Q: What does HSEsol give for NaLiCa$_2$I$_6$ (space group #146)?
A: The calculated smallest direct gap is 4.885 eV.

Task: estimate the DSH result for C$_{16}$H$_6$Cl$_2$N$_4$ (space group #14).
Answer: calculated smallest direct gap 3.522 eV

Task: estimate the MS2 result for GaB4As3PSb (space group P1) (at 6 GPa).
Answer: calculated smallest direct gap 1.942 eV

Q: What does PBEsol give for TlSnSbBr6 (space group P312) (-3.6% biaxial strain in the (0001) plane, other dimensions held)?
A: The calculated smallest direct gap is 1.556 eV.